| compound | functional | remark | result |
|---|---|---|---|
| the reaction BHOH* → BH* + OH* on Mo(111) | harmonic transition-state theory on RPBE//rev-vdW-DF2 | - | log10 of the forward rate constant in s⁻¹ (200 °C) 7.8; log10 of the forward rate constant in s⁻¹ (300 °C) 8.8; log10 of the forward rate constant in s⁻¹ (400 °C) 9.5; log10 of the backward rate constant in s⁻¹ (300 °C, per site at unit coverages) 5.8 |
| conversion of adsorbed CH2CH and adsorbed oxygen into adsorbed CH2C and adsorbed OH on Ru(10-15) | harmonic transition-state theory on optB88-vdW//rev-vdW-DF2 | the same calculation in rev-vdW-DF2 missed its lab check on barriers | log10 of the forward rate constant in s⁻¹ (200 °C, per site at unit coverages) 0.3; log10 of the forward rate constant in s⁻¹ (300 °C, per site at unit coverages) 2.6; log10 of the forward rate constant in s⁻¹ (400 °C, per site at unit coverages) 4.2; log10 of the backward rate constant in s⁻¹ (300 °C, per site at unit coverages) -0.2 |
| surface reaction CH3CH(CH2)OH_ads → CH2CH(CH2)OH_ads + H_ads on single-crystal Ir(111) | harmonic transition-state theory on RPBE//rev-vdW-DF2 | - | log10 of the forward rate constant in s⁻¹ (200 °C) 3.9; log10 of the forward rate constant in s⁻¹ (300 °C) 5.4; log10 of the forward rate constant in s⁻¹ (400 °C) 6.4; log10 of the backward rate constant in s⁻¹ (300 °C, per site at unit coverages) 5.4 |
| CHCHCO* fragmentation step giving C2H2* + CO* on an Rh(211) slab | harmonic transition-state theory on r2SCAN+rVV10//rev-vdW-DF2 | the same calculation in rev-vdW-DF2 missed its lab check on barriers; the slab's lower magnetic state isn't used | log10 of the forward rate constant in s⁻¹ (200 °C) 9.2; log10 of the forward rate constant in s⁻¹ (300 °C) 9.9; log10 of the forward rate constant in s⁻¹ (400 °C) 10.5; log10 of the backward rate constant in s⁻¹ (300 °C, per site at unit coverages) -1.0 |